Simulation summary

* (2×1) Si(001) with H termination everywhere else, band of the Si-Si stretch of SiH3 bonded to Si (mixed with the motion of the slab's own bonds; 2 modes per cell) at the reacting site after the step Si2H6(g) → SiH3* + SiH3* (at the two atoms of one dimer (bare Si and bare Si)), cell area 2.4 nm²: DFT-PBEsol (remark: not checked against measurements; the product may have lower forms) IIR per cell (E ⊥ surface) 0.1 km/mol
* amorphous SiO2 surface with 4.1 OH groups per nm², band of the bend of OH bonded to Si (mixed with the Si-O stretch of OH bonded to Si; one mode per cell) at the reacting site before the step O-H* + (O)2HfCl2* → (O)3HfCl* + HCl (earlier: HfCl4 binds at O-H and loses Cl as HCl, then the grafted group loses Cl as HCl to another O-H), cell area 1.5 nm²: r2SCAN+rVV10 (remark: not checked against measurements; one small patch, and a learned potential made the glass) IIR per cell (E ⊥ surface) 22 km/mol